Calculated properties

[DD-PBE0 on HSE06 geometries] wurtzite GaN (space group P6₃mc, No. 186), interstitial fluorine next to interstitial fluorine, charge -1, spin 1/2, about Cs symmetry, nucleus: Ga with 4 N at 1.92 to 1.95 Å, 4.02 Å from the atom with the most spin, mean of 2 alike: ⁶⁹Ga quadrupolar coupling constant CQ = -4.64 MHz, Voronoi atomic spin population ρ = 0.002 electrons